(111) face of TiN with NH filling all positions of the missing next nitrogen layer, C atom (in C4H13N2Si; bonded to 3 H and N; one of 4 alike) of the adsorbed product of the step N-H* + SiH(NMe2)3 → N-SiH(NMe2)2* + HNMe2, adsorbed at an areal density of 1.08/nm² by r2SCAN ΔSCF on r2SCAN+rVV10 geometries (remark: not checked against measurements; an idealized termination; the product may have lower forms) -> initial-state part of the C 1s shift (relative to C bonded to 3 H and N in gaseous SiH(NMe2)3, after adding the adsorbate-free surface's work function) -0.23 eV